Mo_Ru substitutional defect in amorphous Ru50Ta50, average over sites by r2SCAN (remark: this method missed its lab check; a learned potential made the glass; only 1 site gave a value; sites were chosen for an easy hop of the host's atom) => ΔE_a vs Ru self-diffusion, vacancy hop (barrier difference − binding) -0.24 eV
Au_Ru substitutional defect in amorphous Ru70Ta30, average over sites by RPBE on r2SCAN geometries (remark: the same calculation in r2SCAN missed its lab check; a learned potential made the glass; only 2 sites gave a value; sites were chosen for an easy hop of the host's atom) => ΔE_a vs Ru self-diffusion, vacancy hop (barrier difference − binding) -0.59 eV